First-principles data

## Sr2Au4Ge3Sb in C222
SOGGA results
density of states N(E) averaged over approximately EF ± 0.4 eV: 0.381 states/eV per atom

## Ge5Si in C2/m, (100) face, 11.9 Å film, hydrogen-capped
PET-OMAD-S (machine-learned potential) results
surface formation energy with respect to the bulk and H2 molecules: 0.280 J m-2

## KCu3Se2 in C2/m, Ni substitutional on Cu (Ni(Cu)) (9-fold site), 1 in 18
r2SCAN results
substitution energy: 0.47 eV

## CaYCu2Ga4 in Amm2, (110) face, 3.6 Å film
SevenNet-l3i5 (machine-learned potential) results
surface energy σ: 0.89 J m-2

## RbKSc2As2O in I4mm
PBEsol results
C44: 13.37 GPa
Poisson's ratio from the Hill-averaged bulk and shear moduli: 0.209
polycrystalline P-wave velocity: 4.256 km/s
S-wave velocity of the polycrystalline material: 2.580 km/s
Debye temperature from elastic constants: 297.0 K

## delafossite ScCuO2 in R-3m, Ag substitutional on Cu (Ag(Cu)), 1 in 7
r2SCAN results
a: 3.213 Å
c-axis length: 17.24 Å
average nearest-neighbor distance at the 2-coordinate dopant site: 2.042 Å
relative change in volume per atom: 1.075 %

## Hf3S4Te2 in C2/m, sheet, 1 layer
HSE06+D3(BJ) results
remark: doubtful: it includes the strain energy of another functional's geometry
formation enthalpy: -1.41 eV/atom

## ordered CdSe0.75Te0.25 in Pc, I substitutional on Te (I(Te)), 1 in 4
r²SCAN+rVV10 results
calculated max. energy gap near EF: 0.938 eV
calculated HOMO-LUMO gap: 0.000 eV

## Zr3O in P-31c
WC results
density of states N(E) averaged over approximately EF ± 0.4 eV: 0.580 states/eV per atom

## YTa2N4 in Cmcm
r2SCAN results
density of states N(E) averaged over approximately EF ± 0.4 eV: 0.150 states/eV per atom

## Zr5Ti3N8 in P4/mmm, P substituting for N (site 2 of 5), 6.25% P
rMS-RPBEl results
density of states N(E) averaged over approximately EF ± 0.4 eV: 0.387 states/eV per atom

## Nb4GaC2P in P-6m2, (11-20) face, 4.8 Å film
optB88-vdW results
remark: doubtful: it includes the strain energy of another functional's geometry
surface energy σ: 2.58 J m-2

## La2Pd2SiAs in P-6m2
PET-OMAD-S (machine-learned potential) results
softest optical mode frequency at q = 0 (negative if unstable): -37.06 cm^-1

## RbCrC2O6 in R-3, Ge substitutional on C (Ge(C)), 1 in 8
mTASK results
M_tot per cell: 12 μ_B
largest single-site spin moment (m_max): 3.170 μ_B

## ordered Ba1.5Sr0.5InGaO5 in P1
PBEsol results
remark: doubtful
hole conductivity effective mass (directional harmonic mean): 0.706 m0

## MgHfSn2 in R-3m, (10-10) surface, 8.6 Å film
HSE06 results
density of states N(E) averaged over approximately EF ± 0.2 eV: 0.317 states/eV per atom

## SrCo2Ga9 in P6/mmm
WC results
remark: doubtful
density of states N(E) averaged over approximately EF ± 0.4 eV: 0.246 states/eV per atom

## CsNa2Bi in P-3m1, (10-11) face, 8.9 Å film
TASK results
VBM depth below vacuum: 2.28 eV

## ordered HfAs0.5P0.5 in P6_3/mmc, (11-20) face, 9.2 Å film
SCAN+rVV10 results
work function φ: 4.01 eV

## Co3Ni in Pmmn
MEAM (force field) results
mean atomic volume: 11.1 Å3/atom

## CsCl-type LaAg in Pm-3m, In substitutional on Ag (In(Ag)), 1 in 16
HSE06 results
density of states N(E) averaged over approximately EF ± 0.4 eV: 0.791 states/eV per atom

## MnRu5Al4 in P4/mmm, neutral Mn-on-Al antisite (Mn(Al)) (site 2 of 2), 40-atom cell, from the pure elements
PBEsol results
E_f: 1.00 eV

## Zr6AuAg in I4/mmm, (100) face, 4.5 Å film
PBEsol results
work function φ: 3.93 eV

## AgSnCl3 in R-3, (0001) face, 12.0 Å film
AM05 results
VBM depth below vacuum: 6.47 eV

## Sc2Pd2Pb in P4/mbm
r2SCAN results
density of states N(E) averaged over approximately EF ± 0.4 eV: 0.517 states/eV per atom

## Rh2Al3 in P-3m1
LDA results
density of states N(E) averaged over approximately EF ± 0.2 eV: 0.573 states/eV per atom

## Y6CoCu5 in Immm
MACE-MPA-0 (machine-learned potential) results
compression modulus: 71 GPa

## Ca2RhAl3 in P6_3/mmc
PBEsol results
formation enthalpy: -0.57 eV/atom

## CuAg4Al4 in I4/mmm
EAM (force field) results
Debye temperature from elastic constants: 303.1 K

## TaW5 in C2/m, (100) surface, 19.0 Å film
r²SCAN+SOC results
density of states N(E) averaged over approximately EF ± 0.2 eV: 0.500 states/eV per atom

## Mg5Rh4Pd in P4/mmm
HSE06 results
calculated energy gap: 0.00 eV

## Pd6CuIn5 in C2/m, neutral Pd vacancy (V(Pd)) (next to 2 Cu, 6 In and 6 Pd), 24-atom cell, from the pure elements
PET-OMat-S (machine-learned potential) results
E_f: 0.86 eV